First-principles data

Crystal; Symmetry; System; Method; Calculated smallest direct gap [eV]
C2N2Te2; P212121; 4 GPa; HSE06+D3; 2.855